| Formula | Space group | Functional | Electron effective mass m* [m₀] |
|---|---|---|---|
| monoclinic Li4TiMoO6 (lithium titanium molybdenum oxide) | No. 5 | r²SCAN+U | 2.70 |